Computed values

Q: What does LAK on r²SCAN geometries give for a Zn atom (bonded to 4 O; 2.82 Å from the defect) at an O vacancy (charge 0; the missing O was bonded to 1 In, 1 Ga and 1 Zn; nearest metals Ga at 1.6 Å, In at 2.4 Å, Zn at 2.5 Å, Zn at 2.8 Å and In at 3.0 Å) in InGaZnO₄ (amorphous, quench rate = 270 K/ps) (remark: such values missed their lab check; a learned potential made the glass; it may ionize in a larger cell)?
A: The ⁶⁷Zn quadrupolar coupling constant C_Q is -22.6 MHz.

Q: What does LAK on r²SCAN geometries give for a Zn atom (bonded to 4 O; 3.99 Å from the defect) (the higher in coupling of 2 such) at an O vacancy holding one H (charge -1; as H on metal; the missing O was bonded to 1 In and 3 Zn; nearest metals Zn at 1.5 Å, Zn at 1.7 Å, Zn at 1.8 Å, Zn at 2.6 Å and Zn at 2.9 Å) in a-In-Zn-O (cation ratio In:Zn = 1:3) (remark: such values missed their lab check; a learned potential made the glass; metals trap two of the electrons, and in HSE06 such forms are almost never as stable as charge +1)?
A: The ⁶⁷Zn quadrupolar coupling constant C_Q is -18.8 MHz.